I4/mmm Hf3Te2(001) on 4H SiC(11-20) by r2SCAN+rVV10 -> smallest cross-interface atomic separation 2.82 Å, interface dipole barrier -1.32 eV
γ-AgI(111)A covered by trigonal CaCd₂As₂(0001), coincidence cell 2 by r2SCAN+rVV10 -> separation work 0.705 J/m2, smallest cross-interface atomic separation 2.59 Å, interface dipole barrier -0.769 eV
P-3m1 SrMg2Sb2(0001) on Fm-3m CaS(100) by r2SCAN+rVV10 -> separation work 0.761 J/m2, smallest cross-interface atomic separation 2.57 Å, interface dipole barrier 0.852 eV
Ag on GaSb(001) by r2SCAN with HSE06 band edges (remark: this method failed a lab check: a barrier's change between two contacts on one III–V crystal; this method failed a lab check: a barrier's change between two nitrides or other such compounds on Si or Ge) -> φBn 0.395 eV, φBp 0.143 eV [experiment: Ag on GaSb: Schottky barrier for electrons 0.45 eV (300 K, n-type, highest reported value)]
rhombohedral MgCN₂(011̄2) covered by tetragonal InBi(001) by r2SCAN+rVV10 (remark: this method failed a lab check: work of separation) -> separation work 0.285 J/m2
Al₀.₅P₀.₅O₁.₂₂N₀.₅₂ gate dielectric on GaN by r2SCAN with hybrid band edges (remark: a learned potential made the glass; this method failed a lab check: barrier for electrons) -> Ec(Al₀.₅P₀.₅O₁.₂₂N₀.₅₂) - Ec(GaN) 3.49 eV
kesterite Cu₂ZnSnS₄(001) covered by CsCl-type TlCl(100), coincidence cell 2 by r2SCAN+rVV10 -> separation work 0.516 J/m2, smallest cross-interface atomic separation 2.24 Å, interface dipole barrier -1.29 eV
film of cubic ScPtSb(110) on zircon-type HfSiO₄(101) by r2SCAN+rVV10 with HSE06 band edges -> Ev(ScPtSb) - Ev(HfSiO₄) 4.86 eV, Ec(ScPtSb) - Ec(HfSiO₄) -1.65 eV
tetragonal InPS₄(100) covered by hexagonal Ru(0001) by r2SCAN+rVV10 with HSE06 band edges (remark: this method failed a lab check: a barrier's change between two metals on one substrate) -> φBn 1.52 eV, φBp 1.95 eV
Mn₆GeSi (space group P6̄m2, hexagonal) by DFT-r2SCAN -> ε_misfit on Si(111) (best match with symmetry retained) 15.8 %, minimum matching area on Si(111) within 2% lattice mismatch 167 Å², misfit strain for the best simple lattice match to Si(111) 11.5 %
cubic SrMnO₃(111) covered by antifluorite Li₂O(111) by r2SCAN+rVV10 -> separation work 0.632 J/m2, smallest cross-interface atomic separation 1.95 Å, interface dipole barrier -0.228 eV
Fm-3m Cu(110) on Cmce BaSiN2(010), fit 2 by r2SCAN+rVV10 -> smallest cross-interface atomic separation 1.91 Å, interface dipole barrier 3.83 eV